Relaxed structures from a DFT study of atomic H adsorbed on Si-terminated CoSi2(111) precovered with 0.7 iPr-dad per nm²

They can include metastable forms and reference structures, such as a clean host or a free molecule. Learned potentials proposed many of the starting structures, and made any amorphous part.

A slab (C8Co48H17N2Si96), relaxed in rev-vdW-DF2 with the first 72 atoms held:
171
Lattice="13.1029 0 0 -6.5515 11.3475 0 0 0 27.5" pbc="T T F"
Si 4.368 0 6
Si 10.919 0 6
Si 1.092 1.891 6
Si 7.643 1.891 6
Si -2.184 3.783 6
Si 4.368 3.783 6
Si 1.092 5.674 6
Si 7.643 5.674 6
Si -2.184 7.565 6
Si 4.368 7.565 6
Si -5.46 9.456 6
Si 1.092 9.456 6
Co 2.184 0 6.772
Co 8.735 0 6.772
Co -1.092 1.891 6.772
Co 5.46 1.891 6.772
Co 2.184 3.783 6.772
Co 8.735 3.783 6.772
Co -1.092 5.674 6.772
Co 5.459 5.674 6.772
Co -4.368 7.565 6.772
Co 2.184 7.565 6.772
Co -1.092 9.456 6.772
Co 5.459 9.456 6.772
Si 0 0 7.544
Si 6.551 0 7.544
Si 3.276 1.891 7.544
Si 9.827 1.891 7.544
Si 0 3.783 7.544
Si 6.551 3.783 7.544
Si -3.276 5.674 7.544
Si 3.276 5.674 7.544
Si 0 7.565 7.544
Si 6.551 7.565 7.544
Si -3.276 9.456 7.544
Si 3.276 9.456 7.544
Si 2.184 0 9.088
Si 8.735 0 9.088
Si -1.092 1.891 9.088
Si 5.46 1.891 9.088
Si 2.184 3.783 9.088
Si 8.735 3.783 9.088
Si -1.092 5.674 9.088
Si 5.459 5.674 9.088
Si -4.368 7.565 9.088
Si 2.184 7.565 9.088
Si -1.092 9.456 9.088
Si 5.459 9.456 9.088
Co 0 0 9.861
Co 6.551 0 9.861
Co 3.276 1.891 9.861
Co 9.827 1.891 9.861
Co 0 3.783 9.861
Co 6.551 3.783 9.861
Co -3.276 5.674 9.861
Co 3.276 5.674 9.861
Co 0 7.565 9.861
Co 6.551 7.565 9.861
Co -3.276 9.456 9.861
Co 3.276 9.456 9.861
Si 4.368 0 10.633
Si 10.919 0 10.633
Si 1.092 1.891 10.633
Si 7.643 1.891 10.633
Si -2.184 3.783 10.633
Si 4.368 3.783 10.633
Si 1.092 5.674 10.633
Si 7.643 5.674 10.633
Si -2.184 7.565 10.633
Si 4.368 7.565 10.633
Si -5.46 9.456 10.633
Si 1.092 9.456 10.633
Si 0.011 0.022 12.183
Si 3.287 1.912 12.186
Si 9.818 1.886 12.182
Si -0.005 3.779 12.182
Si 6.53 3.784 12.189
Si 3.282 5.66 12.182
Si 9.806 5.677 12.185
Si 0.011 7.546 12.184
Si 6.551 7.563 12.182
Si 3.291 9.441 12.185
Si -3.267 9.463 12.179
Si 0.005 11.346 12.174
Co 4.378 0.011 12.93
Co 10.926 0 12.93
Co 7.633 1.89 12.932
Co 10.906 3.781 12.923
Co 1.102 5.645 12.95
Co -2.18 7.565 12.925
Co -5.456 9.463 12.916
Co 1.099 9.451 12.915
Co 1.108 1.918 12.964
Co 4.363 3.796 13.012
Co 7.616 5.673 12.957
Co 4.381 7.54 12.956
Si 2.193 0.01 13.69
Si -1.094 1.895 13.707
Si 5.458 1.893 13.741
Si 8.72 3.779 13.705
Si -1.102 5.667 13.695
Si -4.366 7.57 13.699
Si 2.189 7.553 13.691
Si -1.082 9.453 13.701
Si 5.467 9.456 13.703
Si 2.185 11.342 13.705
Si 2.189 3.788 13.816
Si 5.459 5.673 13.812
Si 7.652 1.872 15.23
Si 10.901 3.782 15.223
Si -2.17 7.581 15.232
Si 1.102 9.441 15.207
Si -5.44 9.465 15.216
Si -2.156 11.306 15.217
Si 4.366 11.344 15.238
Si 1.099 1.902 15.275
Si 4.358 3.785 15.325
Si 1.059 5.662 15.253
Si 7.63 5.689 15.266
Si 4.362 7.563 15.263
Co 8.727 0.001 16.017
Co 12.007 1.886 16.008
Co 8.734 3.777 16.013
Co -1.117 5.683 15.995
Co -4.341 7.566 15.999
Co 2.174 7.568 15.983
Co 5.464 9.45 16.003
Co -1.071 9.459 16.015
Co -4.355 11.342 15.983
Co 5.455 1.881 16.087
Co 2.176 3.818 16.223
Co 5.467 5.694 16.213
Si -0.093 3.805 16.646
Si 6.613 3.762 16.638
Si 6.632 7.636 16.649
Si 3.274 1.816 16.666
Si 9.829 1.889 16.691
Si 3.176 5.747 16.73
Si 9.826 5.672 16.698
Si 0.002 7.565 16.692
Si -3.269 9.46 16.685
Si 3.268 9.47 16.659
Si 0.03 11.302 16.699
Si 6.555 11.331 16.668
H 5.763 1.264 17.53
N 2.792 2.874 18.084
N 4.328 5.676 18.124
H 0.918 1.994 18.342
H 4.382 7.751 18.337
C 3.933 3.307 18.829
C 4.578 4.484 18.837
C 1.711 2.369 19.011
C 4.411 6.889 19.021
H 0.841 4.36 19.223
H 6.59 6.711 19.209
H 2.659 0.42 19.272
H 2.258 6.96 19.341
H 4.364 2.539 19.479
H 5.448 4.537 19.496
C 5.71 6.961 19.822
C 2.171 1.197 19.88
C 1.154 3.512 19.852
C 3.187 6.952 19.932
H 5.841 7.992 20.184
H 1.288 0.743 20.353
H 0.276 3.164 20.416
H 3.218 7.876 20.529
H 1.906 3.874 20.569
H 3.163 6.096 20.623
H 2.851 1.512 20.685
H 5.695 6.3 20.702

A slab (C8Co48H17N2Si96), relaxed in rev-vdW-DF2 with the first 72 atoms held:
171
Lattice="13.1029 0 0 -6.5515 11.3475 0 0 0 27.5" pbc="T T F"
Si 4.368 0 6
Si 10.919 0 6
Si 1.092 1.891 6
Si 7.643 1.891 6
Si -2.184 3.783 6
Si 4.368 3.783 6
Si 1.092 5.674 6
Si 7.643 5.674 6
Si -2.184 7.565 6
Si 4.368 7.565 6
Si -5.46 9.456 6
Si 1.092 9.456 6
Co 2.184 0 6.772
Co 8.735 0 6.772
Co -1.092 1.891 6.772
Co 5.46 1.891 6.772
Co 2.184 3.783 6.772
Co 8.735 3.783 6.772
Co -1.092 5.674 6.772
Co 5.459 5.674 6.772
Co -4.368 7.565 6.772
Co 2.184 7.565 6.772
Co -1.092 9.456 6.772
Co 5.459 9.456 6.772
Si 0 0 7.544
Si 6.551 0 7.544
Si 3.276 1.891 7.544
Si 9.827 1.891 7.544
Si 0 3.783 7.544
Si 6.551 3.783 7.544
Si -3.276 5.674 7.544
Si 3.276 5.674 7.544
Si 0 7.565 7.544
Si 6.551 7.565 7.544
Si -3.276 9.456 7.544
Si 3.276 9.456 7.544
Si 2.184 0 9.088
Si 8.735 0 9.088
Si -1.092 1.891 9.088
Si 5.46 1.891 9.088
Si 2.184 3.783 9.088
Si 8.735 3.783 9.088
Si -1.092 5.674 9.088
Si 5.459 5.674 9.088
Si -4.368 7.565 9.088
Si 2.184 7.565 9.088
Si -1.092 9.456 9.088
Si 5.459 9.456 9.088
Co 0 0 9.861
Co 6.551 0 9.861
Co 3.276 1.891 9.861
Co 9.827 1.891 9.861
Co 0 3.783 9.861
Co 6.551 3.783 9.861
Co -3.276 5.674 9.861
Co 3.276 5.674 9.861
Co 0 7.565 9.861
Co 6.551 7.565 9.861
Co -3.276 9.456 9.861
Co 3.276 9.456 9.861
Si 4.368 0 10.633
Si 10.919 0 10.633
Si 1.092 1.891 10.633
Si 7.643 1.891 10.633
Si -2.184 3.783 10.633
Si 4.368 3.783 10.633
Si 1.092 5.674 10.633
Si 7.643 5.674 10.633
Si -2.184 7.565 10.633
Si 4.368 7.565 10.633
Si -5.46 9.456 10.633
Si 1.092 9.456 10.633
Si 0.01 0.023 12.184
Si 6.556 0 12.178
Si 3.286 1.915 12.187
Si 9.819 1.888 12.181
Si -0.003 3.778 12.182
Si 6.529 3.786 12.183
Si 3.282 5.66 12.181
Si 9.804 5.677 12.185
Si 0.011 7.548 12.184
Si 6.548 7.566 12.181
Si 3.29 9.44 12.185
Si -3.269 9.464 12.179
Co 4.377 0.013 12.932
Co 10.922 0 12.93
Co 7.633 1.893 12.927
Co 10.908 3.782 12.92
Co -2.181 7.566 12.925
Co -5.459 9.464 12.915
Co 1.097 9.454 12.918
Co 1.109 1.919 12.964
Co 4.364 3.798 13.014
Co 1.103 5.644 12.95
Co 7.61 5.678 12.955
Co 4.382 7.538 12.961
Si 2.192 0.011 13.691
Si -1.094 1.897 13.707
Si 5.459 1.892 13.74
Si 8.72 3.783 13.699
Si -1.101 5.668 13.693
Si -4.37 7.572 13.698
Si 2.187 7.555 13.687
Si -1.083 9.454 13.702
Si 5.464 9.457 13.703
Si 2.185 11.343 13.705
Si 2.189 3.787 13.819
Si 5.457 5.672 13.821
Si 10.917 0.002 15.237
Si 7.657 1.881 15.22
Si 10.9 3.786 15.221
Si -2.182 7.573 15.231
Si -5.447 9.465 15.215
Si 1.087 9.455 15.22
Si -2.157 11.318 15.229
Si 1.1 1.899 15.276
Si 4.356 3.794 15.321
Si 1.059 5.659 15.253
Si 7.634 5.697 15.258
Si 4.366 7.554 15.271
Co 8.729 0.01 16.017
Co 12.007 1.891 16.008
Co 8.732 3.785 16.003
Co -1.115 5.685 15.994
Co -4.352 7.57 15.999
Co 2.171 7.57 15.975
Co -1.088 9.445 16.014
Co 5.458 9.45 16
Co -4.362 11.34 15.984
Co 5.461 1.87 16.086
Co 2.178 3.807 16.228
Co 5.473 5.671 16.243
Si -0.093 3.808 16.645
Si 3.288 1.8 16.684
Si 9.828 1.899 16.689
Si 6.627 3.749 16.658
Si -3.276 5.674 16.694
Si 3.172 5.746 16.719
Si 0.003 7.566 16.69
Si 6.619 7.634 16.654
Si -3.277 9.459 16.692
Si 3.261 9.471 16.652
Si 0.019 11.296 16.682
Si 6.548 11.332 16.665
H 5.918 2.398 17.519
N 2.783 2.875 18.091
N 4.308 5.694 18.125
H 0.918 1.969 18.324
H 4.347 7.77 18.325
C 3.895 3.333 18.858
C 4.541 4.51 18.858
C 1.698 2.349 19.004
C 4.372 6.913 19.016
H 0.803 4.328 19.221
H 6.548 6.746 19.235
H 2.675 0.413 19.265
H 2.214 6.968 19.306
H 4.311 2.582 19.538
H 5.395 4.574 19.537
C 1.117 3.478 19.847
C 5.659 7 19.834
C 2.163 1.177 19.87
C 3.135 6.971 19.909
H 5.781 8.035 20.185
H 1.279 0.702 20.323
H 0.235 3.115 20.394
H 3.15 7.898 20.502
H 1.854 3.843 20.578
H 3.109 6.118 20.604
H 2.823 1.494 20.692
H 5.636 6.349 20.721

A slab (C8Co48H17N2Si96), relaxed in rev-vdW-DF2 with the first 72 atoms held:
171
Lattice="13.1029 0 0 -6.5515 11.3475 0 0 0 27.5" pbc="T T F"
Si 4.368 0 6
Si 10.919 0 6
Si 1.092 1.891 6
Si 7.643 1.891 6
Si -2.184 3.783 6
Si 4.368 3.783 6
Si 1.092 5.674 6
Si 7.643 5.674 6
Si -2.184 7.565 6
Si 4.368 7.565 6
Si -5.46 9.456 6
Si 1.092 9.456 6
Co 2.184 0 6.772
Co 8.735 0 6.772
Co -1.092 1.891 6.772
Co 5.46 1.891 6.772
Co 2.184 3.783 6.772
Co 8.735 3.783 6.772
Co -1.092 5.674 6.772
Co 5.459 5.674 6.772
Co -4.368 7.565 6.772
Co 2.184 7.565 6.772
Co -1.092 9.456 6.772
Co 5.459 9.456 6.772
Si 0 0 7.544
Si 6.551 0 7.544
Si 3.276 1.891 7.544
Si 9.827 1.891 7.544
Si 0 3.783 7.544
Si 6.551 3.783 7.544
Si -3.276 5.674 7.544
Si 3.276 5.674 7.544
Si 0 7.565 7.544
Si 6.551 7.565 7.544
Si -3.276 9.456 7.544
Si 3.276 9.456 7.544
Si 2.184 0 9.088
Si 8.735 0 9.088
Si -1.092 1.891 9.088
Si 5.46 1.891 9.088
Si 2.184 3.783 9.088
Si 8.735 3.783 9.088
Si -1.092 5.674 9.088
Si 5.459 5.674 9.088
Si -4.368 7.565 9.088
Si 2.184 7.565 9.088
Si -1.092 9.456 9.088
Si 5.459 9.456 9.088
Co 0 0 9.861
Co 6.551 0 9.861
Co 3.276 1.891 9.861
Co 9.827 1.891 9.861
Co 0 3.783 9.861
Co 6.551 3.783 9.861
Co -3.276 5.674 9.861
Co 3.276 5.674 9.861
Co 0 7.565 9.861
Co 6.551 7.565 9.861
Co -3.276 9.456 9.861
Co 3.276 9.456 9.861
Si 4.368 0 10.633
Si 10.919 0 10.633
Si 1.092 1.891 10.633
Si 7.643 1.891 10.633
Si -2.184 3.783 10.633
Si 4.368 3.783 10.633
Si 1.092 5.674 10.633
Si 7.643 5.674 10.633
Si -2.184 7.565 10.633
Si 4.368 7.565 10.633
Si -5.46 9.456 10.633
Si 1.092 9.456 10.633
Si 13.08 0.002 12.184
Si 3.288 1.876 12.187
Si 9.812 1.887 12.184
Si -0.004 3.779 12.176
Si 6.563 3.772 12.183
Si -3.26 5.698 12.182
Si 3.285 5.663 12.179
Si 0.01 7.582 12.185
Si 6.554 7.565 12.177
Si -3.27 9.463 12.183
Si 3.254 9.458 12.188
Si 0.001 11.345 12.182
Co 1.094 1.891 12.923
Co 4.377 3.771 12.934
Co 10.912 3.784 12.915
Co 1.096 5.669 12.92
Co 7.655 5.678 12.923
Co 4.369 7.563 12.918
Co 7.639 9.459 12.922
Co 7.642 1.873 12.97
Co -2.166 7.595 12.965
Co 1.079 9.479 13.001
Co -2.168 11.332 12.968
Co 4.337 11.346 12.955
Si 5.46 1.884 13.747
Si 12.004 1.893 13.695
Si 2.193 3.773 13.705
Si 8.736 3.785 13.711
Si -1.087 5.678 13.686
Si 5.466 5.67 13.7
Si -4.362 7.575 13.706
Si 2.185 7.559 13.686
Si 5.449 9.454 13.702
Si -4.374 11.345 13.699
Si 8.732 0.003 13.807
Si -1.088 9.465 13.821
Si 1.087 1.898 15.224
Si -2.178 3.789 15.216
Si 4.369 3.791 15.233
Si 1.117 5.624 15.214
Si 7.658 5.698 15.216
Si 4.385 7.55 15.221
Si 7.628 9.453 15.221
Si 7.632 1.887 15.273
Si -2.167 7.568 15.274
Si 1.084 9.463 15.311
Si -2.204 11.341 15.277
Si 4.351 11.345 15.267
Co 2.161 0.004 15.998
Co -1.08 1.89 15.994
Co 2.203 3.77 16.022
Co 8.718 3.776 16.015
Co -1.085 5.658 15.978
Co 5.47 5.674 16.009
Co -4.362 7.566 16.008
Co 2.178 7.55 15.969
Co 5.467 9.453 16.007
Co 5.443 1.891 16.107
Co 8.746 0.012 16.195
Co -1.089 9.476 16.234
Si 9.894 1.958 16.637
Si 3.328 9.384 16.649
Si 0 0.001 16.693
Si 6.482 0.038 16.734
Si 3.223 1.879 16.687
Si 0.003 3.778 16.69
Si 6.561 3.846 16.674
Si 3.282 5.683 16.675
Si 9.83 5.655 16.666
Si 0.036 7.46 16.666
Si 6.555 7.568 16.702
Si -3.362 9.477 16.653
H 5.698 2.55 17.52
N -0.463 8.523 18.077
N 1.057 11.324 18.149
H -2.334 7.64 18.34
H 7.679 2.049 18.384
C 0.686 8.943 18.819
C 1.32 10.126 18.843
C -1.54 8.014 19.007
C 7.716 1.177 19.055
H 9.9 1.001 19.182
H -2.42 9.999 19.226
H -0.585 6.067 19.263
H 1.133 8.164 19.442
H 5.569 1.194 19.456
H 2.201 10.171 19.489
C 9.036 1.241 19.822
C -1.074 6.842 19.873
C -2.095 9.154 19.852
C 6.521 1.224 20.006
H 9.174 2.266 20.195
H -1.955 6.384 20.346
H -2.965 8.801 20.426
H 6.549 2.155 20.592
H -1.337 9.521 20.561
H 6.547 0.376 20.707
H 9.047 0.567 20.692
H -0.393 7.158 20.676

A slab (C8Co48H17N2Si96), relaxed in rev-vdW-DF2 with the first 72 atoms held:
171
Lattice="13.1029 0 0 -6.5515 11.3475 0 0 0 27.5" pbc="T T F"
Si 4.368 0 6
Si 10.919 0 6
Si 1.092 1.891 6
Si 7.643 1.891 6
Si -2.184 3.783 6
Si 4.368 3.783 6
Si 1.092 5.674 6
Si 7.643 5.674 6
Si -2.184 7.565 6
Si 4.368 7.565 6
Si -5.46 9.456 6
Si 1.092 9.456 6
Co 2.184 0 6.772
Co 8.735 0 6.772
Co -1.092 1.891 6.772
Co 5.46 1.891 6.772
Co 2.184 3.783 6.772
Co 8.735 3.783 6.772
Co -1.092 5.674 6.772
Co 5.459 5.674 6.772
Co -4.368 7.565 6.772
Co 2.184 7.565 6.772
Co -1.092 9.456 6.772
Co 5.459 9.456 6.772
Si 0 0 7.544
Si 6.551 0 7.544
Si 3.276 1.891 7.544
Si 9.827 1.891 7.544
Si 0 3.783 7.544
Si 6.551 3.783 7.544
Si -3.276 5.674 7.544
Si 3.276 5.674 7.544
Si 0 7.565 7.544
Si 6.551 7.565 7.544
Si -3.276 9.456 7.544
Si 3.276 9.456 7.544
Si 2.184 0 9.088
Si 8.735 0 9.088
Si -1.092 1.891 9.088
Si 5.46 1.891 9.088
Si 2.184 3.783 9.088
Si 8.735 3.783 9.088
Si -1.092 5.674 9.088
Si 5.459 5.674 9.088
Si -4.368 7.565 9.088
Si 2.184 7.565 9.088
Si -1.092 9.456 9.088
Si 5.459 9.456 9.088
Co 0 0 9.861
Co 6.551 0 9.861
Co 3.276 1.891 9.861
Co 9.827 1.891 9.861
Co 0 3.783 9.861
Co 6.551 3.783 9.861
Co -3.276 5.674 9.861
Co 3.276 5.674 9.861
Co 0 7.565 9.861
Co 6.551 7.565 9.861
Co -3.276 9.456 9.861
Co 3.276 9.456 9.861
Si 4.368 0 10.633
Si 10.919 0 10.633
Si 1.092 1.891 10.633
Si 7.643 1.891 10.633
Si -2.184 3.783 10.633
Si 4.368 3.783 10.633
Si 1.092 5.674 10.633
Si 7.643 5.674 10.633
Si -2.184 7.565 10.633
Si 4.368 7.565 10.633
Si -5.46 9.456 10.633
Si 1.092 9.456 10.633
Si 3.291 1.914 12.184
Si 9.822 1.888 12.178
Si -0.003 3.777 12.178
Si 6.558 3.802 12.183
Si 3.279 5.663 12.183
Si 9.807 5.679 12.187
Si -0.019 7.561 12.185
Si 6.555 7.562 12.179
Si 3.287 9.436 12.183
Si -3.274 9.462 12.185
Si -6.544 11.338 12.186
Si 0.003 11.344 12.176
Co 4.376 0.014 12.928
Co 1.099 1.891 12.927
Co 7.635 1.89 12.925
Co 10.914 3.782 12.92
Co 1.085 5.666 12.923
Co 1.097 9.45 12.921
Co 4.366 11.344 12.924
Co 4.388 3.802 12.976
Co 7.633 5.697 13.001
Co 4.381 7.536 12.952
Co -2.211 7.566 12.957
Co -5.447 9.439 12.956
Si 2.192 0.005 13.703
Si 5.465 1.9 13.735
Si 12.009 1.887 13.7
Si 2.187 3.783 13.714
Si 8.731 3.78 13.691
Si -1.103 5.668 13.703
Si 2.178 7.552 13.69
Si -1.092 9.459 13.7
Si 5.46 9.451 13.695
Si 2.187 11.34 13.704
Si 5.465 5.678 13.821
Si -4.367 7.572 13.806
Si 4.393 0.022 15.229
Si 10.905 0.008 15.233
Si 1.083 1.894 15.229
Si 7.668 1.853 15.207
Si 10.923 3.768 15.223
Si 1.075 5.665 15.225
Si 1.101 9.452 15.219
Si 4.389 3.785 15.283
Si 7.64 5.704 15.309
Si -2.203 7.556 15.27
Si 4.341 7.552 15.255
Si 7.628 9.454 15.261
Co 12.007 1.896 16.009
Co 2.194 3.774 16.02
Co 8.712 3.77 15.977
Co -1.088 5.664 16.009
Co 2.165 7.569 15.989
Co -1.076 9.445 15.999
Co 5.439 9.464 15.987
Co -4.368 11.341 16
Co 2.179 11.345 16.022
Co 5.475 1.88 16.103
Co 5.47 5.698 16.236
Co -4.36 7.591 16.203
Si 3.193 5.697 16.636
Si -3.205 9.525 16.629
Si 13.091 0.018 16.655
Si 3.235 1.867 16.669
Si 9.828 1.901 16.684
Si 6.598 3.718 16.698
Si 0.004 3.778 16.705
Si -3.23 5.605 16.656
Si 0.003 7.558 16.693
Si 6.457 7.645 16.732
Si 3.267 9.456 16.693
Si 0.017 11.289 16.682
H 5.911 2.235 17.54
N 6.11 4.795 18.101
N 7.609 7.596 18.129
H -5.451 9.673 18.32
H 4.251 3.891 18.408
C 7.265 5.225 18.83
C 7.889 6.413 18.841
C 7.689 8.817 19.012
C 5.025 4.339 19.052
H 4.092 6.317 19.101
H -3.232 8.658 19.191
H 5.538 8.867 19.346
H 7.725 4.45 19.45
H 8.772 6.476 19.482
H 6.061 2.465 19.561
C 4.433 5.532 19.794
C -4.112 8.906 19.806
C 6.47 8.884 19.929
C 5.496 3.273 20.047
H -3.987 9.94 20.159
H 3.568 5.206 20.391
H 4.61 2.822 20.518
H 5.177 5.973 20.474
H 6.493 9.822 20.506
H 6.464 8.044 20.64
H -4.116 8.251 20.69
H 6.114 3.703 20.849
